Simulation summary

Calculations on cubic Rb$_3$Sb with the RPA on the volume (on PBEsol's orbitals) yield an equilibrium volume V$_0$ within the random phase approximation (RPA) of 41.84 Å^3/atom.